Calculated properties

1. Ga3AlP4 (P-43m), H on P's site, an ordered alloy: hybrid DFT (HSE06) nearest-neighbour H–Al distance, charge state +2 1.67 Å, off-centre displacement of the H atom at charge +2 0.58 Å, nearest-neighbour H–Ga distance, charge state 0 1.80 Å, off-centre displacement of the H atom at charge 0 1.23 Å, nearest-neighbour H–Ga distance, charge state -1 1.63 Å, off-centre displacement of the H atom at charge -1 1.18 Å